DFT results

r²SCANh predicts that rubidium tetratitanate (C2/m) has a calculated band gap of 4.5 eV. TASK predicts that Cd2MgTe3 (Cc) has a calculated band gap of 2.8 eV.